DFT results

According to r²SCAN on HSE06 geometries, As in an interstitial position in elemental silicon-I (charge 0, spin 1/2, about Cs symmetry, nucleus: Si with 4 Si at 2.36 Å, 5.29 Å from the atom with the most spin, mean of 2 alike) (remark: the isotropic part lacks core polarization) has an isotropic hyperfine constant a(²⁹Si) of -16.2 MHz and a ²⁹Si anisotropic hyperfine parameter b (with A∥ = a + 2b) of -1.02 MHz. At the r²SCAN on HSE06 geometries level, Cr on Si's site in β-Si3N4 in P63/m (charge 0, spin 1, about Cs symmetry, nucleus: Si with 4 N at 1.73 to 1.74 Å, 3.12 Å from the atom with the most spin, mean of 2 alike) (remark: the isotropic part lacks core polarization) shows an isotropic hyperfine constant a(²⁹Si) of -10.7 MHz and a ²⁹Si anisotropic hyperfine parameter b (with A∥ = a + 2b) of -1.04 MHz. According to r²SCAN on HSE06 geometries, a Si interstitial in 4H-carborundum in P63mc, #186 (4H polytype, charge -1, spin 1/2, about C1 symmetry, nucleus: Si with 2 C at 1.84 to 1.87 Å and 4 Si at 2.04 to 2.55 Å, part of the defect, 2.04 Å from the atom with the most spin) (remark: this charge is never the stable one; rough, as it's sensitive to the k-mesh; the isotropic part lacks core polarization) has an isotropic hyperfine constant a(²⁹Si) of -2.28 MHz and a ²⁹Si anisotropic hyperfine parameter b (with A∥ = a + 2b) of -4.12 MHz. According to HSE06 hybrid DFT, the H–Sn complex (H_i–Sn_Si) in quartz (silicon dioxide) in P3221, #154 (charge 0, spin 1/2, about C1 symmetry, nucleus: Si with 4 O at 1.59 to 1.62 Å, 3.3 Å from the atom with the most spin) (remark: the isotropic part lacks core polarization) has an isotropic hyperfine constant a(²⁹Si) of -9.70 MHz and a ²⁹Si anisotropic hyperfine parameter b (with A∥ = a + 2b) of -1.52 MHz.